Calculated properties

TaW3 (Pm-3n) by revPBE → volume 17 Å³ per atom